We ran HSE on a substitutional Ir atom in diamond cubic Si (Fd-3m, No. 227) (neutral, 1 unpaired electron) (remark: rough, as its electronic state depends on the k-points) and found that its Ir-Si bond length (4 nearest Si atoms) is 2.32 Å and its k_stretch(Ir–Si) for the 4 nearest Si atoms is 10.6 eV/Å².